DFT results

Formula & System & Functional & Remark & Surface excess energy per unit area relative to the parent crystal and gaseous H₂O at 0 K, averaged over both sides [J/m^2] & Excess energy over the bulk monoclinic (P21/c) polymorph and free H₂O molecules at 0 K [meV per cation] \\
\hline
freestanding (011)-oriented HfO₂ thin film 8 cation layers thick, cut from the ferroelectric orthorhombic Pca2_1 phase & top and bottom surfaces each with 4 adsorbed H₂O per 37 Å² cell, polar direction c & r²SCAN on r²SCAN+rVV10 geometries & not checked against measurements; includes the effect of the field from its faces' net charge & -0.319 & -30.7 \\